trigonal RbY(SeO4)2 (P-3m1); r²SCAN; electron eff. mass (ab plane): 0.53 m₀; electron effective mass along the c axis: 0.85 m₀
monoclinic ordered PtGe0.25Si0.75 (Pm); HSE06; theoretical energy gap: 0.00 eV
monoclinic BaSr2(BO3)2 (C2/m); r²SCAN; principal EFG component Vzz at the Ba site: -26.3 ×10²¹ V/m²; η of the EFG at Ba: 0.46; Ba NQCC (absolute value): 150 MHz; Ba NQR frequency ν_NQR (highest line): 77.7 MHz; principal EFG component Vzz at the Sr site: 6.29 ×10²¹ V/m²; η of the EFG at Sr: 0.02
orthorhombic Ba6Au5Sb (Immm); r²SCAN; ε1 at 633 nm: -1.3; imaginary relative permittivity (2nk) at 633 nm: 10
orthorhombic Ni3Pd2Ga8 (Cmmm); r²SCAN; ε2 at 0.5 eV excluding the intraband (Drude) term: 106; ε2 at 0.75 eV excluding the intraband (Drude) term: 51; ε2 at 1 eV excluding the intraband (Drude) term: 28; ε2 at 1.25 eV excluding the intraband (Drude) term: 18; ε2 at 1.5 eV excluding the intraband (Drude) term: 15; ε2 at 2 eV excluding the intraband (Drude) term: 11
orthorhombic La2CuZn3 (Pmm2); r²SCAN; closest Cu–Zn contact distance: 2.61 Å; shortest Zn–Zn bond length: 2.62 Å; closest La–Cu contact distance: 3.16 Å; closest La–Zn contact distance: 3.16 Å
orthorhombic La3CBi (Pnma); r2SCAN+rVV10; ρλ along the worst axis: 166 ×10⁻¹⁶ Ω m²
orthorhombic ordered Ta0.5Nb0.5Ga (Pmc21); r²SCAN; elastic constant C44: 72.0 GPa; elastic constant C55: 170 GPa; elastic constant C66: 92.8 GPa
rhombohedral MgMn3Cl8 (R-3m); r2SCAN+U+rVV10; elastic constant C11: 70.3 GPa; elastic constant C12: 21.2 GPa; elastic constant C13: 9.7 GPa; elastic constant C33: 25.7 GPa; elastic constant C44: 6.4 GPa; elastic constant C14: 1.7 GPa
Ra2SnO4 (I4/mmm); r²SCAN; ΔEf: -2.49 eV atom⁻¹
hexagonal ordered Y2Sn0.5Ge0.5N (P-6m2); r²SCAN; Y 4d PDOS at EF (states/eV/Y atom): 0.40; Sn 5s PDOS at EF (states/eV/Sn atom): 0.014; Sn 5p PDOS at EF (states/eV/Sn atom): 0.18; Ge 4s PDOS at EF (states/eV/Ge atom): 0.008; Ge 4p PDOS at EF (states/eV/Ge atom): 0.22; N 2p PDOS at EF (states/eV/N atom): 0.020
monoclinic BaLu2F8 (C2/m); r²SCAN; effective hole mass 8° away from the [10−1] direction: 3.2 m₀; m*h,b: 7.0 m₀; hole effective mass mh* at 21° from the (001) normal: 14 m₀